Calculated properties

r2SCAN run on orthorhombic magnesium silicon nitride (Pna2_1), temperature: 600 K finished: cubic anharmonic force as a percentage of the harmonic force at classical thermal displacements = 17, four-phonon percentage of the total scattering rate of heat-carrying phonons = 5, coherence contribution to lattice thermal conductivity in percent = 3
HSE06 + spin-orbit coupling run on InGa7As8 (F-43m), holes finished: max. power factor/τ (T = 300 K) = 7.9 ×10¹⁰ W/(m K² s), max. power factor/τ (T = 600 K) = 28 ×10¹⁰ W/(m K² s), max. power factor/τ (T = 900 K) = 52 ×10¹⁰ W/(m K² s)
r2SCAN+rVV10 run on Y2Cl3 (diyttrium trichloride) (C2/m), temperature: 300 K finished: phonon thermal conductivity = 4.1 W/(m K), isotope-pure lattice thermal conductivity (LTC) = 4.1 W/(m K), phonon thermal conductivity for a grain size of 100 nm = 2.9 W/(m K), lattice thermal diffusivity = 2.7 mm²/s, CV = 1.53 MJ/(m³ K), specific-heat-weighted anharmonic phonon linewidth in percent of frequency = 1.1
r2SCAN run on SnCuDy3Se7 (P6_3) finished: maximum phonon wavenumber = 265 cm⁻¹, frequency of the uppermost LO branch as q → 0 = 265 cm⁻¹, phonon band centre = 130 cm⁻¹, Debye temp. (from avg. phonon frequency) = 249 K, maximum phonon gap = 29 cm⁻¹, vibrational zero-point energy = 24.1 meV atom⁻¹
r2SCAN + spin-orbit coupling run on Ba2SiTe4 (P21/m), electrons finished: max. power factor/τ (T = 300 K) = 7.4 ×10¹⁰ W/(m K² s), max. power factor/τ (T = 600 K) = 13 ×10¹⁰ W/(m K² s), max. power factor/τ (T = 900 K) = 19 ×10¹⁰ W/(m K² s)
HSE06 + spin-orbit coupling run on Sr2LaTaO6 (P21/c), holes (remark: The holes are so heavy that they may hop rather than move in bands, which the calculation assumes) finished: Seebeck coefficient (1e+18 cm⁻³ doping, 600 K) = 823 μV/K, Seebeck coefficient (1e+19 cm⁻³ doping, 600 K) = 624 μV/K, Seebeck coefficient (1e+20 cm⁻³ doping, 600 K) = 426 μV/K, Seebeck coefficient (1e+21 cm⁻³ doping, 600 K) = 226 μV/K
r2SCAN + spin-orbit coupling run on Al17O21N3 (P1), hole-type charge carriers (remark: The holes are so heavy that they may hop rather than move in bands, which the calculation assumes) finished: Seebeck coefficient (1e+18 cm⁻³ doping, 300 K) = 738 μV/K, Seebeck coefficient (1e+19 cm⁻³ doping, 300 K) = 539 μV/K, Seebeck coefficient (1e+20 cm⁻³ doping, 300 K) = 341 μV/K, Seebeck coefficient (1e+21 cm⁻³ doping, 300 K) = 137 μV/K
r2SCAN run on Mg2ZnSb2 (Ibam), at 300 K (remark: metallic, and in good metals electrons carry most of the heat; the lattice part leaves out scattering by electrons, so may be too high) finished: phonon thermal conductivity = 1.3 W/(m K), isotope-pure lattice thermal conductivity (LTC) = 1.3 W/(m K), phonon thermal conductivity for a grain size of 100 nm = 0.99 W/(m K), lattice thermal diffusivity = 0.80 mm²/s, CV = 1.66 MJ/(m³ K), specific-heat-weighted anharmonic phonon linewidth in percent of frequency = 7.0
r2SCAN run on MoAg3O3F3 (R3) (remark: signs depend on the cell's orientation) finished: Pockels tensor component r33 = 6.87 pm/V, Pockels tensor component r22 = 2.62 pm/V, Pockels tensor component r13 = 1.70 pm/V, Pockels tensor component r51 = -1.17 pm/V, Pockels tensor component r41 = 1.09 pm/V, Pockels tensor component r11 = 0.25 pm/V
r2SCAN + spin-orbit coupling run on KHC3O2 (P2_1/c), hole-type charge carriers (remark: The holes are so heavy that they may hop rather than move in bands, which the calculation assumes) finished: Seebeck coefficient (1e+18 cm⁻³ doping, 300 K) = 814 μV/K, Seebeck coefficient (1e+19 cm⁻³ doping, 300 K) = 616 μV/K, Seebeck coefficient (1e+20 cm⁻³ doping, 300 K) = 417 μV/K, Seebeck coefficient (1e+21 cm⁻³ doping, 300 K) = 216 μV/K
r2SCAN run on AgCuCdSiS4 (I-4) finished: εs = 9.5
r2SCAN run on SrCaNF (R3m) finished: Raman shift of the strongest line = 281 cm⁻¹, % of total integrated Raman intensity in the dominant peak = 77, scattering efficiency of the strongest Raman-active phonon = 810 ×10⁻⁹ per cm per sr, Raman scattering efficiency integrated over the whole spectrum = 1100 ×10⁻⁹ per cm per sr, average electronic permittivity εel = 4.15